Simulation summary

ruthenium [P6_3/mmc], Ag impurity on the (0001) surface, (01-19) vicinal surface, no reconstruction, A/B step alternation, avg. terrace width 10.5 Å, B step (close-packed edge, triangular microfacet), 1 Ag per 8.1 Å of step length by r²SCAN+rVV10 on rescaled PBEsol geometries (remark: not checked against measurements) -> binding energy to the step (from its best terrace site to its best step site, positive if it gathers at steps) 0.27 eV, change in the step energy per length (on moving the Ag from the terrace to the step) -33 meV/Å, log10 of the ratio of its best step site's occupancy to its best terrace site's (dilute Boltzmann estimate at 25 °C) 4.5, log10 of the ratio of its best step site's occupancy to its best terrace site's (dilute Boltzmann estimate at 200 °C) 2.9, log10 of the ratio of its best step site's occupancy to its best terrace site's (dilute Boltzmann estimate at 400 °C) 2.0
copper [Fm-3m], atomic fluorine adsorbed on the (100) surface, surface: vicinal (9 -1 1) (no reconstruction), step-edge direction: [011], terrace width: 11.4 Å, coverage: 1 F per 7.6 Å of step by RPBE on rescaled PBEsol geometries (remark: not checked against measurements) -> binding energy to the step (from its best terrace site to its best step site, positive if it gathers at steps) 0.29 eV, change in the step energy per length (on moving the F from the terrace to the step) -38 meV/Å, log10 of the ratio of its best step site's occupancy to its best terrace site's (dilute Boltzmann estimate at 25 °C) 4.9, log10 of the ratio of its best step site's occupancy to its best terrace site's (dilute Boltzmann estimate at 200 °C) 3.1, log10 of the ratio of its best step site's occupancy to its best terrace site's (dilute Boltzmann estimate at 400 °C) 2.2